DFT results

crystal, space group, experiment, theory, superconducting critical temperature T_c (anisotropic Migdal–Eliashberg) [K]
tetragonal LiSiTi, "P4/nmm, #129", -, anisotropic Eliashberg theory in PBEsol, 0.0
MoTcZn, I4mm, -, anisotropic Eliashberg theory in PBEsol, 12.8
L12 AuPd3, -, -, anisotropic Eliashberg theory in PBEsol, 0.0
tetragonal Ga2Th, "I4_1/amd, #141", "superconducting temperature = 2.56 K (Cc type, tetragonal)", anisotropic Eliashberg theory in PBEsol, 0.0